Calculated properties

HSE06 on r2SCAN geometries run on amorphous In-Ga-Zn-O (In:Ga:Zn = 4:1:1), O atom (bonded to 2 In and 1 Zn; 3.29 Å from the defect) at an O vacancy (charge 0; the missing O was bonded to 3 In; nearest metals In at 1.7 Å, In at 2.1 Å, In at 2.5 Å, In at 3.1 Å and In at 3.1 Å) (remark: such values missed their lab check; a learned potential made the glass; it may ionize in a larger cell) finished: C_Q (e²qQ/h) of ¹⁷O = 4.54 MHz
PBEsol on r2SCAN geometries run on ZrSi2 (Cmcm), V on Zr's site (remark: not checked against measurements) finished: dissolution energy of V with elemental bulk V and Zr as reference states = 1.87 eV
RPBE on rescaled r2SCAN geometries run on HfN (Fm-3m), V_Hf–C complex, C with 1 N in its first shell, host N relaxed away from lattice positions, Hf vacancy formation included, chemical potentials from diamond and elemental Hf (remark: not checked against measurements) finished: solution energy E_sol excluding zero-point energy = 4.30 eV
r2SCAN with a full core hole run on amorphous In-Ga-O with In:Ga = 3:1, random O atom, without defects (remark: such values missed their lab check; a learned potential made the glass) finished: mean O K-edge absorption onset over 64 sites (cross-section threshold 0.25 Mb, 1 eV broadening, calibrated to the measured ZnO peak) = 531.89 eV, O K-edge XANES onset energy (minimum across 64 sites, 0.25 Mb cross-section criterion, 1 eV broadening, energy scale aligned with the measured ZnO peak) = 530.90 eV, 64-site maximum of the O K-shell photoabsorption threshold Eth (0.25 Mb crossing, 1 eV smearing, calibrated to the experimental ZnO peak position) = 532.96 eV, 1σ scatter of the O K-edge XAS onset over 64 sites = 0.43 eV, mean E_onset at the O K edge (12 sites bonded to 2 In + 1 Ga, threshold 0.25 Mb, broadening 1 eV, calibrated to expt. ZnO peak) = 531.80 eV, mean E_onset at the O K edge (6 sites bonded to 2 In + 2 Ga, threshold 0.25 Mb, broadening 1 eV, calibrated to expt. ZnO peak) = 532.34 eV
HSE06 run on monoclinic HfO2, Y-on-Hf substitution adjacent to a W-on-Hf substitution, most stable configuration of each charge state (remark: the supercell may bias an open shell's anisotropy; not checked against measurements) finished: minimum eigenvalue of the elastic dipole tensor P(q = -1), electron chemical potential at the VBM (positive for a defect that expands the host) = 2.5 eV, elastic dipole P_mid (intermediate eigenvalue, positive for outward expansion of the crystal), charge -1, EF = VBM = 4.4 eV, highest principal component of the elastic dipole tensor, P_max (charge state -1, Fermi level at the valence band maximum, positive for expansion of the host) = 9.4 eV
PBEsol ΔSCF on r2SCAN+rVV10 geometries run on hydroxylated α-Al2O3(0001) surface with 15.3 bridging OH groups per nm², C atom (bonded to 3 H and C; one of 3 alike) of intact adsorbed Ta(NtBu)(NMe2)3, 0.73 nm⁻² coverage (remark: its lab check passed, but had no case like this) finished: C 1s binding energy (referenced to the vacuum level of the adsorbate-free surface, calibrated to one measured line) = 288.85 eV
r2SCAN run on AlAs (F-43m), shear plane (110), shear direction [001], remaining stresses zero finished: strain energy at 21% shear strain = 189.2 meV per atom, strain energy at 24.5% shear strain = 261.0 meV per atom, strain energy at 28% shear strain = 348.3 meV per atom, strain energy at 28.9% shear strain = 382.1 meV per atom, strain energy at 29.8% shear strain = 415.5 meV per atom
harmonic transition-state theory on optB88-vdW//rev-vdW-DF2 run on decomposition of AlCl2F* to AlCl2* + F* on Al/Ir-terminated IrAl(110) preloaded with 11.7 F/nm², simulation cell of 1.02 nm² in the surface plane (remark: the same calculation in rev-vdW-DF2 missed its lab check on clean surfaces' barriers; the layer has a lower arrangement that the search missed; the surface itself rearranges; the layer rearranges into a higher form than its reference, and a lower one may exist; may include a further rebuilding of the surface; any barrier to entering the layer is left out; only an estimate, as no saddle converged; may be too fast, as any rise to the separated fragments isn't counted) finished: common logarithm of the reaction probability per surface collision from the gas phase at 300 °C, layer blocking not included = -3.7